We ran optB86b-vdW on r²SCAN geometries on Fe dissolved in hexagonal tantalum nitride (TaN) [P-62m] (chemical potentials bounded by the elemental phases or spontaneous vacancy formation, competing compounds not considered) (remark: the same calculation in r2SCAN missed its lab check; may not be converged with the cell's size; this route is in doubt) and found that its activation energy for Ta-vacancy-mediated diffusion at equilibrium under Ta-rich conditions, referenced to the most stable site is 6.58 eV and its activation energy for Ta-vacancy-mediated diffusion at equilibrium under N-rich conditions, referenced to the most stable site is 3.90 eV.
We ran RPBE on r²SCAN geometries on dissolved Y in Ta2N [P-31m] (rich limits set by the pure elements or spontaneous vacancies, ignoring other compounds) (remark: the same calculation in r2SCAN missed its lab check) and found that its activation energy for Ta-vacancy-mediated diffusion at equilibrium under Ta-rich conditions, referenced to the most stable site is 5.64 eV and its activation energy for Ta-vacancy-mediated diffusion at equilibrium under N-rich conditions, referenced to the most stable site is 4.47 eV.